Formula	Space group	Case	Theory	Remark	Result
Σ7 (321) symmetric tilt boundary about [-111] in CsCl-type NiAl with chlorine in place of nickel	-	GB solute coverage = 1.09 atoms nm⁻²	RPBE	not checked against measurements	segregation energy from the same sort of site in bulk NiAl (negative if bound) (most stable site) -1.27 eV
elementary step Al(CH3)2Cl2* → Al(CH3)Cl2* + CH3* on CoAl(110) with mixed Al/Co termination	-	-	harmonic transition-state theory on optB88-vdW//rev-vdW-DF2	the same calculation in rev-vdW-DF2 missed its lab check on barriers; the barrier may be too low, as DFT didn't follow the whole path; no saddle, as the path falls straight to the products	log10 of the backward rate constant in s⁻¹ (300 °C, per site at unit coverages) 8.1
amorphous GaZnO_x (Ga/Zn = 1/5)	-	O atom (bonded to 1 Ga and 2 Zn; 3.71 Å from the defect) at an O vacancy holding two H (charge +2; as one H on metal and a hydroxyl; the missing O was bonded to 4 Zn; nearest metals Zn at 2.1 Å, Zn at 2.2 Å, Zn at 2.3 Å, Zn at 2.8 Å and Zn at 3.7 Å)	DFT-r2SCAN	such values missed their lab check; a learned potential made the glass	quadrupole coupling C_Q of ¹⁷O 6.09 MHz; field-gradient asymmetry η 0.63
TS2 (Si(OH)3-OSi(OH)3 + H3PO4, Si–O cleavage, SiO2 cluster model, aq.)	-	3 further explicit waters, etchant at 1 mol/L, associative path; at this point: H transfer	B3LYP-D4/C-PCM	-	Si-O distance (bond to the leaving group) 1.874 Å; magnitude of the imaginary frequency 527 cm-1
N in place of one Si atom in the top plane of the Si-terminated NiSi2(111) surface	-	N relaxes off the site	BEEF-vdW on rescaled rev-vdW-DF2 geometries	the same calculation in rev-vdW-DF2 missed its lab check on pure metals	substitution energy (N taken from gaseous NH3 minus 3/2 H2, Si returned to solid Si) 2.70 eV; segregation energy (from the like site 4.6 Å deep, negative if this site is favored) -0.26 eV
clean Cu(111)	-	reaction Ru(dmbd)(CO)3 → Ru(CO)3* + dmbd* (Ru(dmbd)(CO)3 = tricarbonyl(2,3-dimethylbutadiene)ruthenium) at a full inhibitor layer of butylphosphonic acid (bound by BuPO3H2 → PC4H10O3* + ½ H2; 5.4 per nm²), 1.48 nm² periodic slab, gas held at 10 Pa	transition-state theory on r2SCAN+rVV10	not checked against measurements; a surface atom is drawn up, over an unknown barrier; from a constrained structure, not a true saddle; its electronic state is in doubt; the top may be a constrained point on the way into the layer; with estimated vibrations	Arrhenius activation energy of the reaction from the adsorbed state (250 °C) 3.87 eV; log10 of the prefactor of the reaction from the adsorbed state in s⁻¹ (250 °C) 11.1; log10 of the rate constant of the reaction from the adsorbed state in s⁻¹ (250 °C) -26.2; log10 of the reaction probability per collision (250 °C) -41.7
CaAuGa	Pnma	DFT-r2SCAN optimised structure, b0 < a0 < c0	DFT-PBEsol	-	mean Fermi velocity 5.87 ×10⁵ m/s
monoclinic (P21/c) Hf0.5Zr0.5O2 with Ca on 6.25% of the cation sites and W on 6.25% of the cation sites	-	stress-free, one quasi-random Hf14Zr14Ca2W2O64 cell	r2SCAN+rVV10	not checked against measurements	Hill bulk modulus 164 GPa; Hill shear modulus 91 GPa
bare α-Al2O3(0001)	-	Si atom (bonded to 3 H and N) of intact adsorbed SiH3(NiPr2), coverage 0.73 per nm²	PBEsol ΔSCF on r2SCAN+rVV10 geometries	not checked against measurements; at best metastable, as a reacted form is lower	core-level Si 2p3/2 binding-energy shift (relative to Si bonded to 3 H and N in gaseous SiH3(NiPr2)) -0.07 eV
CH3F adsorbed on Ir(211)	-	-	rev-vdW-DF2	-	zero-point energy change on adsorption 0.03 eV; net Bader charge on the adsorbate 0.00 e; work function change on adsorption (one adsorbate per 1.09 nm²) -0.48 eV; highest harmonic wavenumber of the adsorbate 3067 cm-1
bare, unpassivated (001) surface of the C54 polymorph of TiSi2	-	surface Ti atom (bonded to H and 8 Si, and to C of the adsorbate; level with the adsorbate-free surface's top heavy atom) beside reacted Pt(MeCp)Me3 (split into C3H9Pt (on Si and Ti) and C6H7 (on Ti)), at a coverage of 0.64/nm²	r2SCAN+rVV10	the thin slab distorts; the surface is metastable, as it has a lower form; other products may be lower	bond length Ti-H 2.08 Å; shortest bond length Ti-Si 2.57 Å; longest bond length Ti-Si 2.98 Å; bond length Ti-C (to the adsorbate) 2.25 Å
Mo	Im-3m	[-111]-oriented step edge on the (211) face, unreconstructed, monatomic step, from vicinal (312), terrace width 6.6 Å	r2SCAN+rVV10 on rescaled PBEsol geometries	this method missed its lab check	step formation energy per period 195 meV; step formation energy per length 71.6 meV/Å